Q: What does r²SCAN give for the (310) surface plane of Ca1 Pr2 Sn2 (space group P4/mbm, No. 127)?
A: The vacuum work function is 3.29 eV.

Task: estimate the r²SCAN result for the (301) surface plane of Ag8 Cd1 (space group I4/mmm, No. 139).
Answer: vacuum work function 4.38 eV

Task: estimate the r²SCAN result for the (103) surface of Sc3As2Se (space group Immm).
Answer: vacuum work function 3.43 eV

Q: What does r²SCAN give for the (101) surface plane of anti-ThCr2Si2-type Er2BiO2 (space group I4/mmm, No. 139)?
A: The vacuum work function is 4.01 eV.

Q: What does r²SCAN give for the (111) surface plane of CrB-type MnB?
A: The vacuum work function is 4.84 eV.

Q: What does r²SCAN give for the (001) surface of Dy3MgIn (space group Cmcm)?
A: The vacuum work function is 3.45 eV.

Task: estimate the r²SCAN result for the (170) surface plane of In2 Ir1 Sr1 (space group Cmcm, No. 63).
Answer: vacuum work function 3.03 eV

Q: What does r²SCAN give for the (210) surface plane of C15 TaV2?
A: The vacuum work function is 3.77 eV.

Task: estimate the r²SCAN result for the (201) surface plane of Sb3 Sc4 Te1 (space group Cmmm, No. 65).
Answer: vacuum work function 3.82 eV

Task: estimate the r2SCAN+rVV10 result for the (100) surface plane of Pb2 Pd3 Sb1 (space group Cmc21, No. 36).
Answer: vacuum work function 4.12 eV

Q: What does r2SCAN+rVV10 give for the (21-30) surface plane of Si1 Sn3 Zr5 (space group P63/mcm, No. 193)?
A: The vacuum work function is 4.21 eV.

Task: estimate the r2SCAN+rVV10 result for the (212) surface plane of Hg1 Li2 Tl1 (space group P4/mmm, No. 123).
Answer: vacuum work function 3.47 eV

Task: estimate the r2SCAN+rVV10 result for the (001) surface plane of Zn1 Zr2 (space group I4/mmm, No. 139).
Answer: vacuum work function 4.16 eV

Q: What does r²SCAN give for the (331) surface plane of Heusler Co2VSi?
A: The vacuum work function is 4.59 eV.

Task: estimate the r2SCAN+rVV10 result for the (21-30) surface plane of CaCu5-type SrCu5.
Answer: vacuum work function 3.29 eV

Q: What does r²SCAN give for the (110) surface plane of Ni6 Sc12 Si1 (space group Im-3, No. 204)?
A: The vacuum work function is 3.63 eV.

Q: What does r²SCAN give for the (221) surface of ScCo (space group Pm-3m)?
A: The vacuum work function is 3.48 eV.

Q: What does r²SCAN give for the (110) surface plane of N1 Tl1 Zr3 (space group Pm-3m, No. 221)?
A: The vacuum work function is 3.09 eV.

Q: What does GGA-PBEsol give for the (112) surface plane of Al2 Cu3 Pd4 (space group I4/mmm, No. 139)?
A: The vacuum work function is 4.78 eV.

Q: What does r2SCAN+rVV10 give for the (111) surface plane of Sn2 Zr1 (space group Fddd, No. 70)?
A: The vacuum work function is 4.29 eV.

Task: estimate the r²SCAN result for the (11-2) surface plane of Ge4 In1 Pd2 Y4 (space group C2/m, No. 12).
Answer: vacuum work function 3.87 eV

Task: estimate the r²SCAN result for the (01-12) surface plane of N3 Sc2 Zr1 (space group P-3m1, No. 164).
Answer: vacuum work function 2.15 eV

Q: What does GGA-PBEsol give for the (221) surface plane of Ru2 Sc1 Ta1 (space group Fm-3m, No. 225)?
A: The vacuum work function is 3.86 eV.

Task: estimate the r²SCAN result for the (021) surface plane of Pd5 Te6 (space group C2/m, No. 12).
Answer: vacuum work function 4.71 eV

Q: What does r²SCAN give for the (10-11) surface plane of B1 La1 Pt2 (space group P6222, No. 180)?
A: The vacuum work function is 2.60 eV.

Task: estimate the r²SCAN result for the (11-1) surface of Ho2Ir2Si (space group C2/c).
Answer: vacuum work function 3.37 eV

Task: estimate the r²SCAN result for the (100) surface plane of Ir1 Mn1 Si1 (space group Pnma, No. 62).
Answer: vacuum work function 3.94 eV

Q: What does r²SCAN give for the (10-10) surface plane of B1 Fe6 Si2 (space group P-62m, No. 189)?
A: The vacuum work function is 4.70 eV.

Q: What does r²SCAN give for the (10-14) surface plane of Mn3 Si2 V3 (space group R32, No. 155)?
A: The vacuum work function is 4.01 eV.

Q: What does r²SCAN give for the (0001) surface of ScFeCo2 (space group R-3m)?
A: The vacuum work function is 3.14 eV.

Task: estimate the r²SCAN result for the (010) surface plane of Au1 Gd1 (space group Cmcm, No. 63).
Answer: vacuum work function 3.17 eV

Task: estimate the GGA-PBEsol result for the (100) surface plane of In1 Sc1 Zr2 (space group I4/mmm, No. 139).
Answer: vacuum work function 3.69 eV